Computed values

| formula | space group | system | theory | remark | result |
|---|---|---|---|---|---|
| Re2Al | I4/mmm | gap: HSE06 | an index that was given by hand | with an index that was given by hand | mask's best-focus shift between two pitches 6.6 nm; thickness needed to block 193 nm light to OD 3 53 nm; contrast of the reticle's dense line/space pattern 94.8 %; film RI at 193 nm 1.73; k_film(193 nm) 2.03 |
| AgBaHfTaO6 | R3 | temperature: 300 | Boltzmann equation in PET-MAD, on a structure that the potential relaxed and DFT didn't | - | wave-like tunneling fraction of κL at room temperature from the Boltzmann transport equation with a machine learning potential 20.92 %; fraction of the scattering of heat-carrying phonons arising from four-phonon (4ph) processes at room temperature in a Boltzmann transport calculation with a machine learning interatomic potential (MLIP) 18.1 %; MFP below which phonons contribute 50% of κ_lat at room temperature (ML potential, BTE) 2.1 nm; κph(300 K) along a from Boltzmann transport with a machine-learned force field 2.79 W m⁻¹ K⁻¹; κ_lat along the b axis at room temperature from the phonon Boltzmann equation with a machine-learned potential 2.79 W m⁻¹ K⁻¹; c-axis κ_lat at room temperature from Boltzmann transport with a machine-learned force field 2.72 W m⁻¹ K⁻¹ |